Simulation summary

Crystal; Symmetry; Case; Method; Result
Cd3S2Se; Immm; -; MACE-MPA-0 (machine-learned potential); cell volume per atom 22 Å3/atom
KBaSb; P63/mmc; -; SCAN; calculated band gap 0.6 eV
Ca2Co3Pt; R-3m; -; PBEsol; cell volume per atom 16 Å3/atom
AgGa2BiTe2; I-4m2; -; SevenNet-0 (machine-learned potential); softest optical mode frequency at q = 0 (negative if unstable) 34.12 cm^-1
ScGaN2; R3m; same cell size and shape as ScAlN2; HSE06; calculated band gap 3.6 eV
Mg4LaAg; P4/mmm; -; r2SCAN-L; formation enthalpy -0.1 eV atom⁻¹
InGa3BAs5; R3m; -; PET-OMat-S (machine-learned potential); "elastic constant C44 32.19 GPa; Poisson's ratio (Hill) 0.263; Vickers hardness predicted by an empirical model 5.291 GPa; polycrystalline longitudinal elastic wave velocity vl 4.602 km/s; polycrystalline shear wave velocity 2.610 km/s; ΘD (elastic) 304.2 K"
InAl4P2N3; R3m; -; r2SCAN; cell volume per atom 15 Å3/atom